Simulation summary

formula, symmetry, case, functional, remark, result
solid Al2(NEt2)2H4, -, "molecular crystal, space group P21/c, 2 formula units per primitive cell", PBE0-D4//rev-vdW-DF2, "the same calculation in rev-vdW-DF2 missed its lab check on differences between like compounds; melting and decomposition are ignored; this method overstates metal-organics' vapor pressures, on average over tenfold; a very soft mode may overstate the entropy and pressure", decimal logarithm of the saturated vapour pressure in Pa at 25 °C 1.5; decimal logarithm of the saturated vapour pressure in Pa at 50 °C 2.6; decimal logarithm of the saturated vapour pressure in Pa at 100 °C 4.3; decimal logarithm of the saturated vapour pressure in Pa at 150 °C 5.6; sublimation point at 1 Torr 312 K
B at the (10-11)[1-210] symmetric tilt grain boundary in hcp Ru, -, "interstitial, 7.6 solute atoms per nm²", r²SCAN + Landauer transport, this method missed its lab check on pure metals' clean boundaries; the solute changed the boundary's structure; may not be converged, "solute-induced increase in specific grain boundary resistance 0.254 fΩ m²; specific resistance 0.539 fΩ m²; ⟨R⟩, average electron reflection probability 46.6 %; ballistic Landauer conductance per unit area 0.8658 ×10¹⁵ S/m²"
gas-phase dissociative attachment (e + TiCl3(NSi2H6) → NSi2H6 + TiCl3⁻), -, -, r²SCAN-D4//ωB97X-D3(BJ), not checked against measurements, thermochemical threshold Eth(0 K) 1.98 eV
gas-phase reaction LaMe3 → LaMe2 + Me, -, -, PBE0-D3(BJ), not checked against measurements, bond strength as the dissociation enthalpy at T = 298 K 253.3 kJ/mol; reaction entropy at 298 K and 1 bar 139 J/(mol K)
an isolated pair of neutral Cu and Hg atoms, -, lowest electronic state found, scalar-relativistic r²SCAN, -, highest occupied one-electron energy level at an internuclear separation of 0.8 Å -4.63 eV; highest occupied one-electron energy level at an internuclear separation of 0.9 Å -5.09 eV; highest occupied one-electron energy level at an internuclear separation of 1 Å -5.24 eV; highest occupied one-electron energy level at an internuclear separation of 1.1 Å -4.48 eV; highest occupied one-electron energy level at an internuclear separation of 1.2 Å -3.84 eV; highest occupied one-electron energy level at an internuclear separation of 1.3 Å -3.59 eV
amorphous In-Ga oxide (In:Ga = 1:5), -, "Ga atom (bonded to 4 O; to 5 O without the defect; 2.22 Å from the defect) at an O vacancy holding two H (charge +2; as one H on metal and a hydroxyl; the missing O was bonded to 3 Ga; nearest metals Ga at 2.0 Å, Ga at 2.2 Å, Ga at 2.6 Å, Ga at 3.2 Å and Ga at 3.4 Å)", LAK on r²SCAN geometries, such values missed their lab check; a learned potential made the glass, gallium-71 quadrupolar coupling C_Q -23.0 MHz
near-interface Si dangling bond with three Si back-bonds at Al2O3/Si(001), -, "0.5 Å into the Si from interface 2, the lower (001) face of Si against Al2O3, total charge +1, reaction: Si-H + H in a bond of the channel → bare Si + H2", HISS, one path at one site in one model; the same calculation in HSE06 missed its lab check, forward energy barrier 0.97 eV; energy of the transition state relative to the final state 0.57 eV; energy change of the reaction (products minus reactants) 0.40 eV
interfacial Zn at coincident Ru(0001)/3C-SiC(111) (Si-terminated), -, "one solute atom per 0.76 nm², matched at 4:3 surface cells, rotated by 30°, SiC strained by 1.4% and 1.4%", DFT-r2SCAN, "this method missed its lab check; an idealized interface, with no sites tried inside the SiC; includes a transfer of charge that parted faces wouldn't have", "Rice-Wang change in work of separation per solute atom, solute on the SiC fracture surface (negative if embrittling) -0.43 eV; change in Griffith work of interfacial separation due to the solute, per unit area, solute on the SiC free surface after cleavage -0.09 J/m²"
interstitial molecular O2 in amorphous In-Ga-Zn-O with In:Ga:Zn of 3:2:1, -, "at a site beside a void where it rests at charge 0 as a triplet O2 molecule, with O bonded to no metal, and O bonded to no metal", DFT-r2SCAN, "a learned potential made the glass; not checked against measurements, and a related check on crystals missed; one site in one model; includes a lasting rearrangement of the glass", (0/2-) CTL below the CBM -0.02 eV; (-/2-) CTL below the CBM 0.25 eV
gas-phase reaction CH3CH2NHCH3 → CH3NH2 + C2H4, -, -, optB88-vdW//PBE0-D3(BJ), not checked against measurements, enthalpy change for the reaction at 298 K 77.6 kJ/mol
nickel monoaluminide (401), Pm-3m, "unreconstructed, vicinal to Al-ended (100), second lowest-energy edge termination in PBEsol at midway chemical potentials, whose least coordinated atom is Al with 6 neighbours, with 0.5 more Al atoms per period than the crystal and its terraces would have", LDA on rescaled PBEsol geometries, not checked against measurements; may include a rearrangement that the flat terrace's cell can't make, surface formation energy (chemical potentials midway between the pure elements' limits) 2.43 J/m²
zinc-blende SiGe, -, "vanadium hopping between interstitial positions, an ordered alloy, path: the lowest for long-range travel, charge +2", DFT-HSE06, not checked against measurements, "ΔP_min, lowest principal value of the transition-state elastic dipole tensor less the orientational average of the ground-state one (P > 0 for expansion) 1.6 eV; intermediate principal value of the saddle-point elastic dipole tensor relative to the orientation-averaged ground state (positive = expansive) 5.6 eV; largest principal value of the saddle-point elastic dipole tensor relative to the orientationally averaged ground-state dipole tensor (positive for lattice expansion) 6.1 eV"
gaseous MgF2, -, -, PBE0-D3(BJ), -, "molecular dipole moment 0.01 D; highest occupied molecular orbital eigenvalue, ε_HOMO -10.28 eV; calculated E_gap (HOMO-LUMO) 8.51 eV; zero-point vibrational energy 10.5 kJ/mol; S°(298 K) 247 J/(mol K); harmonic frequency of the strongest IR band 162 cm^-1"
amorphous SiO2 surface with 4.1 fluorine atoms per square nanometer, -, "etch step (*O)2SiF2 + HF(g) + HF(g) → (*O)SiF3 + *OH + HF(g) (HF breaking the Si-O back bond, with a second HF as the proton's relay), at the Si that starts bonded to F at 1.56, F at 1.58, O at 1.60 and O at 1.61 Å, whose 1.61 Å bond breaks, 1.45 nm² cell", r²SCAN+rVV10, "one edge is a state of the slab's back; one patch of a glass that a learned potential made; one site of one small amorphous model; the surface is metastable, as it has a lower form", "lowest unoccupied orbital energy ε_LUMO of the slab relative to E_vac (post-step, any volatile product removed) -2.25 eV"
β-gallium sesquioxide, -, "N incorporated on the O sublattice, threefold (two tetrahedral Ga neighbors) O site, charge +1, N relaxed off the site, no free-carrier scattering, 1e20 defects/cm³, averaged over directions", PBEsol (partly with r²SCAN force constants) + T-matrix and Boltzmann transport, "the same calculation in r2SCAN missed its lab check on dopants that give free carriers; the defect's scattering is probably a little low; probably a little high, from the phonon mesh", relative lowering of the 300 K lattice thermal conductivity 11 %; 1/κ_defective − 1/κ_pristine at 300 K 7.1 m K/kW
amorphous Ta3N5, -, "reaction Ta-N + HF → Ta-F + H-N of one molecule with one Ta-N bond, at one 2.11 Å bond picked for a low transition state, with the attacked Ta bonded to 7 N, and the leaving N to 3 Ta at angles of 91° and 138° to the bond, in the product", r²SCAN+rVV10, a learned potential made the glass; other bonds change too; the molecule splits at another bond first; the attacked bond doesn't fully break, Ta(attacked)–N(leaving) distance 2.25 Å; distance between the attacked Ta and the F of the molecule 2.21 Å; d(F_molecule–H_transferred) 1.83 Å; d(N_leaving–H_transferred) 1.03 Å
wurtzite GaN with B on 4.17% of the cation sites, -, "stress-free, one quasi-random Ga46B2N48 cell", r²SCAN+rVV10, not checked against measurements, piezoelectrically stiffened longitudinal sound velocity along the c axis 8.29 km/s
"one Ta atom on suspended single-layer 1H-WS2 with two adjacent S2 double vacancies, each an empty column", -, -, r²SCAN+rVV10, this method missed its lab check, "adsorption energy at the most stable site, relative to the isolated atom (positive = bound) 6.89 eV; relative energy of the permeation transition state (reference: isolated atom) -4.30 eV; energy of the Ta atom at its global minimum site, bulk Ta as reference 1.41 eV; E_f of the penetration transition state (μ_Ta = bulk Ta) 4.01 eV; energy at the global minimum site vs. adatom on the pristine sheet -4.54 eV; energy relative to an adatom on the pristine sheet at the transition state for passing through -1.94 eV"
reaction CH2FI(g) + e⁻ → CH2F⁺(g) + I(g) + 2e⁻, -, -, PBE0-D3(BJ)//ωB97X-D3(BJ), -, thermochemical threshold Eth(0 K) 11.41 eV
gallium mononitride, F-43m, "Y_Ga at the (111) intrinsic stacking fault, charge 0", HSE06 on r²SCAN geometries, not checked against measurements, "ΔE_seg (site adjacent to the fault plane, nearest position, negative = segregation favored) -0.142 eV"
O at the Σ7 symmetric tilt GB with (321) boundary plane and [-111] rotation axis in fcc Cu, -, one solute atom per 0.96 nm², DFT-r2SCAN, this method missed its lab check, "E_seg,min (from a bulk Cu interstitial site, negative if bound) -0.91 eV"
TiAl, P4/mmm, "free-standing 0.45 nm diameter [001] nanowire, indices of the four-atom cell, 4 atoms per repeat, as Al2Ti2, 300 K, current along the wire", PBEsol on rescaled r²SCAN geometries, not checked against measurements; very sensitive to the Fermi level, ballistic electrical conductance for a chemical potential shift of -0.2 eV 1.92 G₀; ballistic electrical conductance for a chemical potential shift of -0.1 eV 1.52 G₀; ballistic electrical conductance for a chemical potential shift of +0.1 eV 2.91 G₀; ballistic electrical conductance for a chemical potential shift of +0.2 eV 3.62 G₀
gaseous TiMeCl⁺, -, "doublet, cation of: chloro(methyl)titanium", ωB97X-D3(BJ), -, stockholder (Hirshfeld) charge on Ti 1.01 e; charge on the methyl ligand from Hirshfeld population analysis 0.04 e; stockholder (Hirshfeld) charge on Cl -0.05 e; Hirshfeld atomic spin population of titanium 1.02; Hirshfeld spin population on the methyl ligand -0.03; Hirshfeld atomic spin population of chlorine 0.00
near-interface Si vacancy in a pseudomorphic Si0.75Ge0.25/Si(001) heterostructure, -, "4.8 Å into the Si0.75Ge0.25 from interface 1, at a site bonded to 4 Si", DFT-r2SCAN, one site in one model; one charge is only metastable; the defect moves or rebonds away from this site; the same calculation in HSE06 missed its lab check, "E(+2/+1) − EV, with EV of Si0.75Ge0.25 -0.25 eV"